Compound; Space group; Method; Enthalpy of formation [eV per atom]
SrCs2Se2O8; R-3m, #166; MS1; -1.64
BiSeBr; R3m, #160; r2SCAN+D3(BJ); -0.72
Sn2CdMgP2As2; P1, #1; SevenNet-0 (machine-learned potential); -0.23
GaCuAg2F6; C2/m, #12; PET-MAD-S 1.6 (machine-learned potential); -1.89
Li5Pt; P-62m; HSE06; -0.30
NbTa2Ge2Si4; C222; r2SCAN+SOC; -0.39
Pt2EuSrGe6; Amm2, #38; MS-PBEl; -0.71
In2GeO; I-42d, #122; HSE06; -0.43